Simulation summary

[DD-r2SCAN] MgO, Pd_Mg, lowest-energy configuration for each charge state (remark: the supercell may bias an open shell's anisotropy; not checked against measurements): (dE_f/dε_∥)_min over orientations, (001) biaxial strain, tension positive, q = -1, EF = E_VBM = -210 meV/%, (dE_f/dε_∥)_max over orientations, (001) biaxial strain, tension positive, q = -1, EF = E_VBM = -79 meV/%, minimum ∂E_form/∂ε over orientations, uniaxial tension along [110] with lateral relaxation, charge state -1, Fermi level at Ev = -99 meV/%, max ∂E_form/∂ε for [110] uniaxial stress, tension positive, maximum taken over orientations, charge state q = -1, εF = VBM = -37 meV/%
[r2SCAN meta-GGA] argutite (GeO2), V_Ge, lowest-energy configuration for each charge state (remark: the same atoms are lower as another defect; a doubtful state; the supercell may bias an open shell's anisotropy; not checked against measurements): slope of the defect formation energy versus biaxial strain in the (001) plane (tensile positive) for charge state 0 = -262 meV/%, strain derivative of the defect formation energy under uniaxial tension along [100], charge state 0 = -69 meV/%
[DD-r2SCAN] monoclinic ZrO2 (P21/c), Cl_O-F_O associate, lowest-energy configuration for each charge state (remark: the supercell may bias an open shell's anisotropy; not checked against measurements): gradient of formation energy against tensile biaxial strain, (001) plane, charge +1, p-type limit (EF at VBM) = -202 meV/%, formation energy change per unit tensile strain under [100] uniaxial stress, q = +1, EF at the valence band maximum = 19 meV/%
[r2SCAN meta-GGA] β-Ga2O3 (C2/m), Fe on Ga's site, in its lowest form at each charge (remark: the supercell may bias an open shell's anisotropy; not checked against measurements): slope of the defect formation energy versus biaxial strain in the (001) plane (tensile positive) for charge state 0 = -30 meV/%, strain derivative of the defect formation energy under uniaxial tension along [100], charge state 0 = -8 meV/%
[r2SCAN meta-GGA] InGaZnO4 (P2/m), W on In's site next to a vacancy of In, with its cations ordered, in its lowest form at each charge (remark: the supercell may bias an open shell's anisotropy; not checked against measurements): gradient of formation energy against tensile biaxial strain, (001) plane, charge -1, p-type limit (EF at VBM) = 91 meV/%, formation energy change per unit tensile strain under [100] uniaxial stress, q = -1, EF at the valence band maximum = 22 meV/%
[HSE06 hybrid DFT] ferroelectric orthorhombic HfO2, F_O-N_O associate, lowest-energy configuration for each charge state (remark: the supercell may bias an open shell's anisotropy; not checked against measurements): gradient of formation energy against tensile biaxial strain, (001) plane, charge +1, p-type limit (EF at VBM) = -38 meV/%, formation energy change per unit tensile strain under [100] uniaxial stress, q = +1, EF at the valence band maximum = -28 meV/%
[r2SCAN meta-GGA] HfZrO4 (Pc), Co_Hf, ordered alloy, ground-state structure in each charge state (remark: the supercell may bias an open shell's anisotropy; not checked against measurements): gradient of formation energy against tensile biaxial strain, (001) plane, charge -3, p-type limit (EF at VBM) = -28 meV/%, formation energy change per unit tensile strain under [100] uniaxial stress, q = -3, EF at the valence band maximum = 41 meV/%
[HSE06 hybrid DFT] alpha-Al2O3, W_i, lowest-energy configuration for each charge state (remark: the supercell may bias an open shell's anisotropy; not checked against measurements): gradient of formation energy against tensile biaxial strain, (001) plane, charge +2, p-type limit (EF at VBM) = -320 meV/%, formation energy change per unit tensile strain under [100] uniaxial stress, q = +2, EF at the valence band maximum = -112 meV/%
[DD-r2SCAN] anatase TiO2 (I41/amd), vanadium substitutional on Ti, lowest-energy configuration for each charge state (remark: the supercell may bias an open shell's anisotropy; not checked against measurements): slope of the defect formation energy versus biaxial strain in the (001) plane (tensile positive) for charge state 0 = 9 meV/%, minimum ∂E_form/∂ε over orientations, uniaxial tension along [100] with lateral relaxation, charge state 0 = -18 meV/%, highest slope of formation energy vs. tensile strain among defect orientations, uniaxial stress along [100], charge 0 = 25 meV/%
[r2SCAN meta-GGA] rutile SnO2, Ru_Sn, lowest-energy configuration for each charge state (remark: the supercell may bias an open shell's anisotropy; not checked against measurements): gradient of formation energy against tensile biaxial strain, (001) plane, charge +1, p-type limit (EF at VBM) = 74 meV/%, formation energy change per unit tensile strain under [100] uniaxial stress, q = +1, EF at the valence band maximum = 15 meV/%
[DD-r2SCAN] α-quartz SiO2 (P3221), N on O's site next to interstitial H, in its lowest form at each charge (remark: the supercell may bias an open shell's anisotropy; not checked against measurements): gradient of formation energy against tensile biaxial strain, (001) plane, charge +1, p-type limit (EF at VBM) = 2 meV/%, minimum ∂E_form/∂ε over orientations, uniaxial tension along [100] with lateral relaxation, charge state +1, Fermi level at Ev = -12 meV/%, max ∂E_form/∂ε for [100] uniaxial stress, tension positive, maximum taken over orientations, charge state q = +1, εF = VBM = 14 meV/%
[r2SCAN meta-GGA] sinoite (Si2N2O), N_O, lowest-energy configuration for each charge state (remark: the supercell may bias an open shell's anisotropy; not checked against measurements): slope of the defect formation energy versus biaxial strain in the (001) plane (tensile positive) for charge state 0 = -65 meV/%, strain derivative of the defect formation energy under uniaxial tension along [100], charge state 0 = -30 meV/%
[HSE06 hybrid DFT] hexagonal La2O3, Cr_La, lowest-energy configuration for each charge state (remark: the supercell may bias an open shell's anisotropy; not checked against measurements): slope of the defect formation energy versus biaxial strain in the (001) plane (tensile positive) for charge state 0 = 155 meV/%, minimum ∂E_form/∂ε over orientations, uniaxial tension along [100] with lateral relaxation, charge state 0 = 11 meV/%, highest slope of formation energy vs. tensile strain among defect orientations, uniaxial stress along [100], charge 0 = 58 meV/%
[DD-r2SCAN] beta-Si3N4 (P63/m), Al_Si-V_N associate, lowest-energy configuration for each charge state (remark: the supercell may bias an open shell's anisotropy; not checked against measurements): gradient of formation energy against tensile biaxial strain, (001) plane, charge -1, p-type limit (EF at VBM) = -33 meV/%, minimum ∂E_form/∂ε over orientations, uniaxial tension along [100] with lateral relaxation, charge state -1, Fermi level at Ev = -114 meV/%, max ∂E_form/∂ε for [100] uniaxial stress, tension positive, maximum taken over orientations, charge state q = -1, εF = VBM = 46 meV/%
[r2SCAN meta-GGA] zircon (ZrSiO4), V_O-V_O associate, lowest-energy configuration for each charge state (remark: the supercell may bias an open shell's anisotropy; not checked against measurements): gradient of formation energy against tensile biaxial strain, (001) plane, charge +1, p-type limit (EF at VBM) = -16 meV/%, minimum ∂E_form/∂ε over orientations, uniaxial tension along [100] with lateral relaxation, charge state +1, Fermi level at Ev = -33 meV/%, max ∂E_form/∂ε for [100] uniaxial stress, tension positive, maximum taken over orientations, charge state q = +1, εF = VBM = 17 meV/%
[DD-r2SCAN] c-In2O3, Mo_In, lowest-energy configuration for each charge state (remark: the supercell may bias an open shell's anisotropy; not checked against measurements): (dE_f/dε_∥)_min over orientations, (001) biaxial strain, tension positive, q = +1, EF = E_VBM = 41 meV/%, (dE_f/dε_∥)_max over orientations, (001) biaxial strain, tension positive, q = +1, EF = E_VBM = 46 meV/%, minimum ∂E_form/∂ε over orientations, uniaxial tension along [110] with lateral relaxation, charge state +1, Fermi level at Ev = 4 meV/%, max ∂E_form/∂ε for [110] uniaxial stress, tension positive, maximum taken over orientations, charge state q = +1, εF = VBM = 24 meV/%